DFT results

A neutral magnesium vacancy (V_{Mg}) (next to 3 S and 1 Se) in Mg2Cd2S3Se in Cm, #8 (periodic cell with 32 atoms) was studied in TPSSh, where its calculated largest energy gap near the Fermi level equals 1.147 eV, its calculated HOMO-LUMO gap equals 0.613 eV, its net spin magnetization integrated over the cell equals 1.993 μB and its largest local spin magnetic moment μ_spin equals 0.311 μB. Within r²SCAN+SOC, a neutral selenium vacancy (V_{Se}) in HgGa2Se2Te2 in C2, #5 (pure-element reservoirs, 35-atom supercell) (remark: doubtful: it includes the strain energy of another functional's geometry) is found to have an energy of formation of 2.35 eV. Within MS-B86bl, neutral interstitial copper (Cu_{i}) in BaSnF6 in Fm-3m, #225 (periodic cell with 32 atoms) is found to have a net spin magnetization integrated over the cell of 1 μB and a largest local spin magnetic moment μ_spin of 0.314 μB. Within PET-OMat-S (machine-learned potential), MnPdNiGa in I-4m2 is found to have an elastic tensor component C44 of 78.46 GPa, a Poisson's ratio νH in the Hill approximation of 0.336, a polycrystalline longitudinal sound velocity of 4.757 km s⁻¹, a polycrystalline shear wave velocity of 2.364 km s⁻¹ and an elastic Debye temperature θD of 332.0 K.